DFT results

PET-OMAD-S (machine-learned potential) gives a (10-10) slab of AlGa<sub>2</sub>N<sub>3</sub> (P-3m1, no. 164) (film 7.7 angstroms in thickness) a γ<sub>surf</sub> of 3.09 J/m^2.

PBEsol predicts that a (10-10) slab of NiZnGa<sub>2</sub> (P-3m1, no. 164) (film 16.7 angstroms in thickness) has a γ<sub>surf</sub> of 1.04 J/m^2.

PET-OMAD-S (machine-learned potential) predicts that a (1 1 0) slab of ScAlN<sub>2</sub> (P4/mmm, no. 123) (film 8.7 angstroms in thickness) has a γ<sub>surf</sub> of 1.16 J/m^2.

LDA predicts that a (1 0 0) slab of hafnium titanate (HfTiO<sub>4</sub>) (I-4m2, no. 119) (film 3.9 angstroms in thickness) has a γ<sub>surf</sub> of 0.98 J/m^2.

MACE-MPA-0 (machine-learned potential) gives a (11-20) slab of Pb<sub>3</sub>S<sub>2</sub>Se (P-3m1, no. 164) (film 6.3 angstroms in thickness) a γ<sub>surf</sub> of 0.45 J/m^2.

PBE predicts that a (1 0 0) slab of ε-Cu<sub>3</sub>Sn (Pmmn, no. 59) (film 8.5 angstroms in thickness) (remark: doubtful: it includes the strain energy of another functional's geometry) has a γ<sub>surf</sub> of 0.92 J/m^2.

PBE predicts that a (1 1 0) slab of ScVAl<sub>2</sub> (Pmmm, no. 47) (film 9.1 angstroms in thickness) (remark: doubtful: it includes the strain energy of another functional's geometry) has a γ<sub>surf</sub> of 1.40 J/m^2.

PBEsol gives a (0 0 1) slab of cubic V<sub>4</sub>GaS<sub>8</sub> (film 4.8 angstroms in thickness) a γ<sub>surf</sub> of 0.43 J/m^2.

PBEsol predicts that a (11-20) slab of In<sub>4</sub>GaP<sub>5</sub> (R3m, no. 160) (film 6.1 angstroms in thickness) has a γ<sub>surf</sub> of 0.73 J/m^2.

TPSS predicts that a (10-10) slab of w-aluminium nitride (film 5.4 angstroms in thickness) (remark: doubtful: it includes the strain energy of another functional's geometry) has a γ<sub>surf</sub> of 2.11 J/m^2.

vdW-DF-cx gives a (1 0 1) slab of Zr<sub>4</sub>CuHg (P4/mmm, no. 123) (film 12.4 angstroms in thickness) (remark: doubtful: it includes the strain energy of another functional's geometry) a γ<sub>surf</sub> of 2.27 J/m^2.

r2SCAN predicts that the (010) surface of MgZnO2 (Pmc21) (11.2 Å film) (remark: doubtful: it includes the strain energy of another functional's geometry) has a γ<sub>surf</sub> of 1.42 J/m^2.

PBEsol predicts that the (100) surface of RhCuAl4 (I422) (12.0 Å film) has a γ<sub>surf</sub> of 1.73 J/m^2.

PBE predicts that a (1 1 0) slab of RuCoAl<sub>2</sub> (P4/mmm, no. 123) (film 4.1 angstroms in thickness) (remark: doubtful: it includes the strain energy of another functional's geometry) has a γ<sub>surf</sub> of 2.27 J/m^2.

MACE-MPA-0 (machine-learned potential) predicts that the (001) surface of MnS2 (Pa-3) (5.4 Å film) has a γ<sub>surf</sub> of 0.67 J/m^2.

PBE gives the (010) surface of TaNbAsP (Imm2) (6.9 Å film) a γ<sub>surf</sub> of 2.41 J/m^2.

PBE gives the (10-10) surface of hcp Ru (P63/mmc) (11.8 Å film) a γ<sub>surf</sub> of 2.99 J/m^2.

WC predicts that the (11-20) surface of PtNiAl3 (P3m1) (8.2 Å film) (remark: doubtful: it includes the strain energy of another functional's geometry) has a γ<sub>surf</sub> of 1.81 J/m^2.

WC predicts that a (1 1 0) slab of lanthanum diantimonide (LaSb<sub>2</sub>) (Cmce, no. 64) (film 6.6 angstroms in thickness) (remark: doubtful: it includes the strain energy of another functional's geometry) has a γ<sub>surf</sub> of 0.83 J/m^2.

PBEsol predicts that a (11-20) slab of ScCu<sub>2</sub>N<sub>2</sub>Cl (P-6m2, no. 187) (film 9.5 angstroms in thickness) has a γ<sub>surf</sub> of 0.61 J/m^2.

LAK predicts that a (11-20) slab of wurtzite cadmium(II) sulfide (P6<sub>3</sub>mc, no. 186) (film 4.1 angstroms in thickness) (remark: doubtful: it includes the strain energy of another functional's geometry) has a γ<sub>surf</sub> of 0.43 J/m^2.

revPBE gives the (100) surface of rutile GeO2 (P42/mnm) (6.7 Å film) (remark: doubtful: it includes the strain energy of another functional's geometry) a γ<sub>surf</sub> of 0.58 J/m^2.

PBE gives a (0 1 0) slab of AgSe (C2/c, no. 15) (film 4.1 angstroms in thickness) (remark: doubtful: it includes the strain energy of another functional's geometry) a γ<sub>surf</sub> of 0.54 J/m^2.

PBEsol gives a (11-20) slab of CuAl<sub>2</sub>SiN<sub>4</sub> (P-6m2, no. 187) (film 7.9 angstroms in thickness) a γ<sub>surf</sub> of 1.75 J/m^2.

PBEsol predicts that the (0001) surface of RbMo3Te3 (P63/m) (6.9 Å film) has a γ<sub>surf</sub> of 0.80 J/m^2.

EAM (force field) gives a (0 0 1) slab of CoAl<sub>2</sub> (I4/mmm, no. 139) (film 4.1 angstroms in thickness) a γ<sub>surf</sub> of 1.24 J/m^2.

WC predicts that the (11-20) surface of Cd2SSe (R3m) (6.4 Å film) (remark: doubtful: it includes the strain energy of another functional's geometry) has a γ<sub>surf</sub> of 0.38 J/m^2.

PBEsol gives a (10-10) slab of delta′-niobium mononitride (film 7.7 angstroms in thickness) a γ<sub>surf</sub> of 2.52 J/m^2.

PET-OMAD-S (machine-learned potential) gives a (1 0 0) slab of TaNbO<sub>5</sub> (Pmn2<sub>1</sub>, no. 31) (film 7.7 angstroms in thickness) a γ<sub>surf</sub> of 0.69 J/m^2.

PBEsol predicts that a (1 1 0) slab of fcc copper (film 5.1 angstroms in thickness) has a γ<sub>surf</sub> of 1.89 J/m^2. As measured, Cu (Fm-3m) has a mean surface energy of 1.67 J/m² (near melting point).

PBE predicts that a (11-20) slab of Mg<sub>2</sub>Sn<sub>2</sub>As<sub>3</sub> (R3m, no. 160) (film 8.1 angstroms in thickness) has a γ<sub>surf</sub> of 0.29 J/m^2.

PET-MAD-S 1.6 (machine-learned potential) predicts that a (0 1 0) slab of GaAlSb<sub>2</sub> (Cm, no. 8) (film 5.5 angstroms in thickness) has a γ<sub>surf</sub> of 0.26 J/m^2.